splitting of surface-bound SiH3N(CH3)2 into surface-bound SiH2N(CH3)2 and one hydrogen adatom on the Si termination of C54-TiSi2(111) precovered with N(CH3)2 at an areal density of 3.7 nm⁻², A = 1.36 nm² / harmonic transition-state theory on rev-vdW-DF2 (remark: this method missed its lab check on clean surfaces' barriers; an adsorbed state may be short-lived; it may split as it lands; the layer rearranges into a higher form than its reference, and a lower one may exist; may be too fast, as any rise to the separated fragments isn't counted) / log10 of the rate constant of the forward reaction in s⁻¹ at 200 °C 5.4 / log10 of the rate constant of the forward reaction in s⁻¹ at 300 °C 6.2 / log10 of the rate constant of the forward reaction in s⁻¹ at 400 °C 6.7
bare TiN(100) surface, surface Ti atom (bonded to 5 N, and to N of the adsorbate; 0.1 Å below the adsorbate-free surface's top heavy atom) beside the adsorbed product of the step SiH2(NHtBu)2 → SiH2(NHtBu)* + NHtBu*, areal coverage of 0.86 per square nanometer / PBEsol ΔSCF on r2SCAN+rVV10 geometries (remark: its lab check passed, but had no case like this; the program warned about the relaxation's electronic state; its calibration, in a metal, may not carry over; the product may have lower forms) / Ti 2p3/2 binding energy (referenced to the Fermi level, calibrated to one measured line) 454.74 eV
Ga7AlAs8 (F-43m, no. 216), Ru_Al, alloy with an ordered atomic arrangement / DD-RSH-CAM (remark: spin-orbit coupling matters here, and is left out; less sure for a partly filled d or f shell) / (+/0) level relative to the valence band maximum 0.67 eV / donor ionization energy (+/0) 1.04 eV
α-Al2O3 (R-3c, no. 167), W_Al, N↑ − N↓ equivalent to 0 μB at q = -3 and 1 μB at q = -4 / r²SCAN (remark: one charge is never the lowest (negative U); a lower electronic state was found; an unsure charge correction; one vibration describes it poorly; a lower state was found; such barriers missed their lab check, and real ones can be far lower) / classical barrier to electron trapping by the defect in charge state -3, from configuration-coordinate curves 1.50 eV
orthorhombic Ta3N5, B_N, substitutional on Wyckoff letter c (multiplicity 4), tantalum coordination number 4, mean neighbour distance 2.14 Å / r²SCAN / net atomic charge of B from Bader analysis, defect charge state +4 2.26 e
reaction HF + Se(GeH3)(GeH2OH) → SeH(GeH3) + GeH2F(OH) in aqueous solution, undissociated species, c = 1 mol/L, pure H2O as implicit solvent only / ωB97M-V/C-PCM//B3LYP-D4 (remark: checked against only a few measurements) / free energy of reaction ΔGr (T = 25 °C) -12.3 kJ mol⁻¹
the gas-phase ligand exchange Ir(EtCp)(CO)2 + AlCl3 → IrCl(CO)2 + Al(EtCp)Cl2 / r2SCAN-D4//ωB97X-D3(BJ) (remark: not checked against measurements) / enthalpy of the singlet transition state for step 1 of 2 relative to the separated reactants at 298 K 33.7 kJ mol⁻¹
bare (001) face of GaAs with the β-type centered (4×4) reconstruction, neutral N atom on As's site, surface supercell of 1.28 nm² / RPBE//r2SCAN+rVV10 (remark: r2SCAN+rVV10 missed its lab check) / surface segregation energy relative to the eighth atomic layer (negative when favoured) 0.94 eV / segregation energy from the eighth atomic layer to the second atomic layer (a fourfold site next to two anions) (negative if favourable) 0.38 eV / segregation energy from the eighth atomic layer to the second atomic layer (a threefold site next to one anion) (negative if favourable) -0.17 eV / energy of segregation from the 8th to the 4th atomic layer (negative when favoured) -0.59 eV / segregation energy from the eighth atomic layer to the sixth atomic layer (negative if favourable) 0.00 eV